First-principles data

## tetragonal LaZn4Ag2 (I4/mmm, No. 139)
LDA+SOC results
near-Fermi-level density of states (DOS, window half-width ≈ 0.2 eV): 0.291 states/eV per atom

## tetragonal MgSc2Ru (P4/mmm, No. 123), with the lattice vectors of MgSc2Zr
LDA results
near-Fermi-level density of states (DOS, window half-width ≈ 0.2 eV): 0.556 states/eV per atom
Fermi-surface average of v_F: 4.320 10⁵ m/s

## tetragonal La2Co2SnSi (P4mm, No. 99)
LDA results
near-Fermi-level density of states (DOS, window half-width ≈ 0.2 eV): 0.931 states/eV per atom
spin polarisation near the Fermi level: -7.98 %
maximum local spin moment: 0.655 μ_B

## YNi2B2C (I4/mmm), -1.2% biaxial strain in the (100) plane
r2SCAN+rVV10 results
near-Fermi-level density of states (DOS, window half-width ≈ 0.2 eV): 0.463 states/eV per atom

## rhombohedral Ba2CoAl (R3m, No. 160), with the lattice vectors of Ba2CoGa
r2SCAN results
near-Fermi-level density of states (DOS, window half-width ≈ 0.2 eV): 1.149 states/eV per atom
Fermi-surface average of v_F: 2.068 10⁵ m/s

## trigonal ScGe2InSe5 (P3m1, No. 156)
rVV10 results
near-Fermi-level density of states (DOS, window half-width ≈ 0.2 eV): 0.354 states/eV per atom
G_H: 15.47 GPa
Young's modulus E in the Hill approximation: 40.57 GPa
elastic constant C11: 77.47 GPa
elastic constant C12: 32.18 GPa
elastic constant C13: 20.49 GPa

## orthorhombic Mo5W3 (Cmmm, No. 65)
MS-PBEl results
near-Fermi-level density of states (DOS, window half-width ≈ 0.2 eV): 0.470 states/eV per atom

## orthorhombic ScPtCu (Cmcm, No. 63)
BLYP results
near-Fermi-level density of states (DOS, window half-width ≈ 0.2 eV): 0.593 states/eV per atom

## tetragonal NbNi2Si3 (P-4m2, No. 115), with the lattice vectors of VNi2Si3
r2SCAN+rVV10 results
near-Fermi-level density of states (DOS, window half-width ≈ 0.2 eV): 0.410 states/eV per atom

## hexagonal YHfAl6 (P-6m2, No. 187)
PBEsol results
near-Fermi-level density of states (DOS, window half-width ≈ 0.2 eV): 0.332 states/eV per atom
G_H: 49.33 GPa
Young's modulus E in the Hill approximation: 125.8 GPa
elastic constant C11: 133.3 GPa
elastic constant C12: 73.54 GPa
elastic constant C13: 65.11 GPa

## rhombohedral VS2 (R-3m, No. 166), (0001) in-plane biaxial strain of -0.8%
PBEsol+SOC results
near-Fermi-level density of states (DOS, window half-width ≈ 0.2 eV): 0.715 states/eV per atom
maximum local spin moment: 0.001 μ_B

## rhombohedral In3GaSb4 (R-3m, No. 166)
r2SCAN results
near-Fermi-level density of states (DOS, window half-width ≈ 0.2 eV): 0.591 states/eV per atom